First-principles data

DFT (r2SCAN) predicts that Sc6Mg5Bi [Cmmm] has an elastic constant (C11) of 115 GPa, an elastic constant (C12) of -3.4 GPa, an elastic constant (C13) of 50.2 GPa, an elastic constant (C22) of 113 GPa, an elastic constant (C23) of 48.8 GPa and an elastic constant (C33) of 70.3 GPa.